Computed values

1. Cu [Fm-3m, no. 225], Na solute: r2SCAN (remark: this method missed its lab check on differences between solutes) equilibrium activation energy of diffusion by vacancies, from its most stable site 1.61 eV